Computed values

[PBE0-D3(BJ)//ωB97X-D3(BJ)] gas-phase ligand exchange TiCpCl3 + AlH3 → TiHCl3 + AlH2Cp (remark: not checked against measurements; one step's saddle wasn't found in DFT): H(TS) − ΣH(isolated starting reactants) at 298 K for step 1 of 2 on the singlet path = 22.4 kJ/mol
[r²SCAN + T-matrix and Boltzmann transport] rhombohedral ZnInGaO4 (space group R3m), point defect Au_In, ordered cell, neutral defect density 1e20 cm⁻³ (remark: this method missed its lab check; the real, disordered material conducts heat much less well): mode-averaged phonon scattering rate at 0.5 THz due solely to defect-induced mass disorder = 0.0085 ns⁻¹, mode-averaged phonon scattering rate at 1 THz due solely to defect-induced mass disorder = 0.15 ns⁻¹, mode-averaged phonon scattering rate at 1.5 THz due solely to defect-induced mass disorder = 1.0 ns⁻¹, mode-averaged phonon scattering rate at 2 THz due solely to defect-induced mass disorder = 11 ns⁻¹, mode-averaged phonon scattering rate at 3 THz due solely to defect-induced mass disorder = 18 ns⁻¹, mode-averaged phonon scattering rate at 4 THz due solely to defect-induced mass disorder = 32 ns⁻¹
[r²SCAN] amorphous 5:1:3 indium-gallium-zinc oxide, O atom (bonded to 4 In; 3.76 Å from the defect) at an O vacancy (charge +2; the missing O was bonded to 1 In and 3 Zn; nearest metals Zn at 2.2 Å, In at 2.2 Å, Zn at 2.3 Å, Zn at 2.3 Å and In at 2.8 Å) (remark: not checked against measurements; a learned potential made the glass; without the cell's charged background, about 0.2 eV higher per unit of positive charge; with the core hole its sign may differ): initial-state O 1s core-level binding energy shift relative to the O average in the defect-free film = 0.28 eV, change in the atom's initial-state O 1s binding energy on introducing the defect = 0.14 eV
[transition-state theory on RPBE//r²SCAN+rVV10] NH2/NH-terminated β-Si3N4(0001) (6.0 NH2/nm², 6.0 NH/nm²), etch step (*N)2(*NH)SiCl + HF(g) + H2O(g) → (*N)2SiClF···*NH2 + H2O(g) (HF adding across the Si-N back bond (to *NH), with H2O as the proton's relay), simulation box with 1.50 nm² in-plane area (remark: r2SCAN+rVV10 missed its lab check on barriers): log10 of the rate constant in s⁻¹ for passage from the adsorbed state through the TS at 25 °C = -14.9, log10 of the rate constant in s⁻¹ for passage from the adsorbed state through the TS at 250 °C = -3.2, log10 of the rate constant in s⁻¹ for passage from the adsorbed state through the TS at 600 °C = 3.1
[r²SCAN on HSE06 geometries] MgO (space group Fm-3m), B on Mg's site next to Ti on Mg's site, charge +1, spin 1, about C1 symmetry: N↑ − N↓ summed over all B atoms = 0.02 electrons, N↑ − N↓ summed over all Mg atoms = 0.08 electrons, N↑ − N↓ summed over all O atoms = 0.27 electrons, N↑ − N↓ summed over all Ti atoms = 1.63 electrons
[r²SCAN] Σ5 (210)[001] symmetric tilt GB in CsCl-type RuAl with W on Al sites, 0.84 solute atoms/nm² (remark: the solute's site lies off the boundary plane): nearest-neighbour W–Ru spacing (minimum) = 2.56 angstrom, nearest-neighbour W–Al spacing (minimum) = 2.86 angstrom, grain boundary expansion relative to the clean boundary, measured along the boundary normal = 0.02 angstrom
[r²SCAN+rVV10+SOC] interstitial Fe inside the layer in free-standing monolayer InSe (remark: the same atoms are lower as another defect; its charges may be different centres; such values missed their lab check): (+1/0) thermodynamic transition level above the valence band edge = 1.02 eV, (+1/0) thermodynamic transition level below the conduction band edge = 1.02 eV, Fermi-level position of the +1/0 charge-state transition, with the vacuum level as zero = -5.22 eV, (0/-1) thermodynamic transition level above the valence band edge = 2.63 eV, (0/-1) thermodynamic transition level below the conduction band edge = -0.59 eV, Fermi-level position of the 0/-1 charge-state transition, with the vacuum level as zero = -3.61 eV
[rev-vdW-DF2] Mo(110) with O occupying threefold hollows at half-monolayer coverage, (2×1), band of the symmetric C-H stretch of CH3 bonded to Si (3 modes per cell) at the reacting site after the step SiMe3(NMe2) → SiMe3* + NMe2*, computational cell 1.1 nm² in area (remark: the product may have lower forms): mean internuclear distance r of the bonds taking part in the stretch = 1.103 angstrom
[r²SCAN+rVV10 on r²SCAN geometries] Ni atom inserted into amorphous LaAlO3, charge state 0, averaged over the lowest-energy site in each cell (remark: not checked against measurements; a learned potential made the glass): formation energy in the Ni-rich limit (bulk Ni reference) = 1.58 eV, E_sol (ref. free Ni atom) = -3.27 eV
[LDA on r²SCAN+rVV10 geometries] wurtzite-phase Al0.86Sc0.14N (0001) layer between two grounded W-terminated WN (0001) contacts, single-domain ordered alloy film of 8 cation planes, less abundant cation in zigzag chains, atomically sharp contacts to NiAs-type WN strained to the film (remark: the same calculation in HSE06 missed its lab check): φBn at the interface where P points from the electrode into the film = 1.06 eV, electron Schottky barrier height with polarization pointing toward the interface = 1.75 eV, p-type Schottky barrier with polarisation pointing away from the interface = 2.31 eV, hole SBH at the interface on the head side of the polarization vector = 1.61 eV
[rev-vdW-DF2] P(CH3)3* on Al/Cu-terminated θ-CuAl2(101): ΔZPE_ads = 0.04 eV, net Bader charge of the adsorbate = 0.16 e, ΔΦ_ads at an area of 1.41 nm² per adsorbate = -0.84 eV, harmonic ν_max of the adsorbate = 3027 cm-1
[RPBE//rev-vdW-DF2] reaction Co(CO)3(NO)(g) + 3/2 O2(g) → Co(s) + 3 CO2(g) + NO(g) (remark: this method missed its lab check, putting depositions too far uphill): electronic contribution to the reaction energy = -5.66 eV, reaction free energy at 200 °C with each gas at 1 bar = -6.32 eV, reaction free energy at 300 °C with each gas at 1 bar = -6.46 eV, reaction free energy at 400 °C with each gas at 1 bar = -6.60 eV
[r²SCAN on HSE06 geometries] α-GaN, Zn_Ga-Sc_Ga, charge 0, spin 1/2, about Cs symmetry, nucleus: Zn with 4 N at 1.97 to 2.22 Å, part of the defect, 2.22 Å from the atom with the most spin (remark: the isotropic part lacks core polarization): ⁶⁷Zn Fermi contact parameter a = -34.9 MHz, ⁶⁷Zn dipolar hyperfine coupling T (A∥ = a_iso + 2T) = 6.27 MHz
[HSE06 ΔSCF] non-crystalline Al2O3 layer over a non-crystalline In3GaZn2O8 underlayer, O atom (bonded to 3 Al at 1.76 to 1.79 Å; 1.4 Å into the amorphous Al2O3 from the interface) in a stack (remark: atoms' shifts narrowly missed their lab check; one small model of the interface): O 1s binding energy shift relative to the average inside the amorphous Al2O3 = 0.69 eV
[rev-vdW-DF2] Al(CH3)3 on η2-CuAl(001), Al/Cu termination, axes chosen so that b < c < a: minimum bond length from adsorbed-species aluminum to surface copper = 2.37 angstrom, nearest-neighbor distance from adsorbate Al to surface Al = 2.73 angstrom, minimum bond length from adsorbed-species carbon to surface aluminum = 2.18 angstrom, longest aluminum-carbon bond length in the adsorbate = 2.20 angstrom
[DD-PBE0 on HSE06 geometries] orthorhombic HfO2 (space group Pca2_1), Al_Hf-Al_Hf, charge -1, spin 1/2, about C1 symmetry, nucleus: Al with 6 O at 1.86 to 2.03 Å, part of the defect, 1.86 Å from the atom with the most spin (remark: this charge is never the stable one; the electron may be partly the host's own; the isotropic part lacks core polarization): a_iso(²⁷Al) = -30.2 MHz, b(²⁷Al) = (A∥ − A_iso)/2 = 1.29 MHz
[HSE06] wurtzite AlN (space group P63mc), O on N's site next to Zr on Al's site, charge -1, spin 1/2, about Cs symmetry, nucleus: Al with 4 N at 1.85 to 1.89 Å, 3.32 Å from the atom with the most spin, mean of 2 alike: ²⁷Al nuclear quadrupole coupling constant (NQCC) = -2.46 MHz, EFG asymmetry parameter η = 0.64, net unpaired spin inside the atomic Voronoi polyhedron = 0.006 electrons, atomic s spin population ρs (PAW sphere) = 0.003 electrons, p-orbital spin population in the atom's PAW sphere = 0.003 electrons, d-orbital spin population in the atom's PAW sphere = 0.001 electrons
[optB88-vdW//rev-vdW-DF2] the reaction Rh(cyclo[CH2CH2CHCHCH2CHCHCH])(Cp)* → Rh(Cp)* + cyclo[CH2CH2CHCHCH2CHCHCH]* on Rh(211) (remark: the same calculation in rev-vdW-DF2 missed its lab check; an adsorbate's ring lies on the surface, and has nearly left its metal): energy barrier for the surface reaction from the adsorbed initial state = 0.20 eV
[ωB97M-V//ωB97X-D3(BJ)] gaseous Hf(vinyl)(NMe2)3, name: tris(dimethylamido)(vinyl)hafnium (remark: not checked against measurements): vertical ionisation energy (VIE) = 7.92 eV, adiabatic ionization potential = 7.15 eV
[r²SCAN+rVV10] GaAs(110) + 17.7 F/nm² (adsorbed on the bare surface), removal of one surface atom as GaF3(g), periodic surface cell, 1.35 nm² in area (remark: not checked against measurements; a rebuilt layer, which a real surface needn't reach; an upper bound): minimum removal energy over the sites sampled, any ligands coming from the surface = 3.42 eV
[ωB97M-V/C-PCM//B3LYP-D4] cleavage by aqueous H3PO4 of the Hf–N bond in a Hf(OH)3-NHHf(OH)3 cluster modeling the oxidized surface of hafnium nitride, microsolvated by 3 additional H2O, etchant at 1 M, associative route (new group binds the metal first), not the lowest identified (remark: this method missed its lab check; the metal has fewer neighbors than in many solids, so may react far more easily than its film; the metal may hold too few waters; ωB97M-V's barriers on metals are below measured ones; forms with a further bridge, which can be much lower, were left out): Δ‡G at 25 °C (greatest increase from the reactants or any preceding local minimum) = 95.5 kJ/mol
[harmonic transition-state theory on RPBE//rev-vdW-DF2] reaction Ni(tmeda)Cl* + Al(CH3)3Cl* → Ni(tmeda)(CH3)Cl* + Al(CH3)2Cl* on Al-terminated Ni2Al3(10-11), tmeda: tetramethylethylenediamine: log10 of the forward rate constant in site⁻¹ s⁻¹ at 200 °C and unit coverages = -3.3, log10 of the forward rate constant in site⁻¹ s⁻¹ at 300 °C and unit coverages = -0.5, log10 of the forward rate constant in site⁻¹ s⁻¹ at 400 °C and unit coverages = 1.4
[r²SCAN+rVV10] Mn substituting for Sc at the coincidence interface of Al3Sc(111) with two sheets of graphene, one solute atom per 0.87 nm², matched at 3:16 surface cells, rotated by 30°, graphene strained by 1.8% and 1.8% (remark: not checked against measurements; an idealized interface, with no sites tried inside the graphene): segregation energy at the most stable site, relative to a substitutional site in bulk Al3Sc (negative = favorable segregation) = -0.57 eV
[optB88-vdW//rev-vdW-DF2] CH3CH2CH2CH2* → CH3CH2CH2CH* + H* on the Mo/Si-terminated (110) surface of tetragonal MoSi2 (remark: not checked against measurements): ΔEr (each adsorbed species calculated separately) = 0.09 eV
[a collision-limit estimate on CCSD(T)//PBE0-D3(BJ)] gas-phase reaction TaF2 → TaF + F (remark: not checked against measurements; a ground state's spin is unsure; spin-orbit coupling is treated only roughly; the program warned about an electronic state): log₁₀ of the upper-bound high-pressure-limit rate coefficient in s⁻¹ at 200 °C = -55.2, log₁₀ of the upper-bound high-pressure-limit rate coefficient in s⁻¹ at 300 °C = -42.8, log₁₀ of the upper-bound high-pressure-limit rate coefficient in s⁻¹ at 400 °C = -34.0
[r²SCAN] amorphous In-Zn-O with In:Zn = 5:1, In atom (bonded to 6 O; 3.13 Å from the defect) at interstitial H (charge -1; as H on metal; nearest metals In at 1.8 Å, In at 2.3 Å, In at 2.5 Å, In at 3.1 Å and In at 3.1 Å) (remark: such values missed their lab check, which had only other elements; a learned potential made the glass; usually not the lowest form at this charge; includes a lasting rearrangement of the glass): ¹¹⁵In C_Q = -213 MHz, EFG asymmetry parameter η = 0.31
[ωB97M-V/SMD//B3LYP-D4] Si-H cleavage, SiH2(GeH3)-H cluster for SiGe, acid hydrolysis with H3O⁺, aqueous, direct mechanism with no adduct intermediate, 3 additional explicit waters, etchant concentration 1 mol/L (remark: this method missed its lab check; probably too high, as the hydronium must stay beside the bond): relative electronic energy of the pre-reactive complex (separated reactants set to zero) = -19.8 kJ/mol, ΔE_elec of the TS relative to the reactant asymptote, Si-O forms, Si-H breaks, 3 H transfers = 78.1 kJ/mol, electronic energy change from the isolated reactants to the product complex = -47.5 kJ/mol
[r²SCAN molecular dynamics] Sb2Te3, Te PKA, tetradymite structure, primary knock-on atom coordinated by 3 Sb, 140-atom simulation cell at 0 K with the r2SCAN+rVV10 lattice, Miller-Bravais recoil direction [0.09 0.91 -1 0.08], 16° from the nearest bond direction, straight-line path passing 0.8 Å from the Sb atom 2.9 Å ahead, single 17.2 eV recoil event: PKA kinetic energy at t = 7.4 fs = 16.79 eV, PKA kinetic energy at t = 11.89 fs = 15.86 eV, PKA kinetic energy at t = 16.55 fs = 13.87 eV, PKA kinetic energy at t = 24.46 fs = 8.03 eV, PKA kinetic energy at t = 35.33 fs = 2.90 eV, PKA kinetic energy at t = 53.07 fs = 2.40 eV
[LAK on r²SCAN geometries] amorphous 4:1:1 indium-gallium-zinc oxide, O atom (neighbours Ga at 1.85 Å (which has 3 O), Ga at 1.85 Å (4 O), In at 2.24 Å (6 O); 2.82 Å from the defect) at interstitial H (charge -1; as H on metal; nearest metals Ga at 1.6 Å, In at 2.0 Å, In at 3.1 Å, In at 3.3 Å and In at 3.4 Å) (remark: such values missed their lab check; a learned potential made the glass; usually not the lowest form at this charge; includes a lasting rearrangement of the glass): NQCC C_Q for ¹⁷O = 6.11 MHz, EFG asymmetry parameter η = 0.64
[r²SCAN] a Ge dangling bond (backed by two Si and one Ge) with added OH near the interface of SiO2 on relaxed Si0.5Ge0.5(001), 0.9 Å into the Si0.5Ge0.5 from interface 1 (remark: one site in one model; one charge is only metastable; a lower structure may be missing; the passivant also bonds to other atoms; its rebonding leaves an atom further out short of a bond; the same calculation in HSE06 missed its lab check): ε(+1/0) − E_VBM, Si0.5Ge0.5 = -0.69 eV
[r²SCAN] tetragonal IrO2 (space group P4_2/mnm), point defect Sn_O (remark: not checked against measurements): E_sol(Sn) vs. bulk Sn and O2 = 6.27 eV
[r²SCAN+rVV10] bare hexagonal La2O3(0001), etch step COF2(g) → COF (on 1 La and 1 O) + F (on 3 La), with the surface's La-O formed (COF2 breaking its C-F bond), 1.20 nm² cell: zero-point vibrational energy (ZPVE) contribution to the reaction energy from isolated reactants to product = 0.05 eV